DFT results

Crystal; Symmetry; Theory; Remark; ΔH_mix relative to Ag₂TeS₃ (Cc) and Ag₂SeS₃ (Cc) [meV atom⁻¹]
ordered AgTe₀.₂₅Se₀.₂₅S₁.₅; P1; DFT (LDA); doubtful: it includes the strain energy of another functional's geometry; 3.252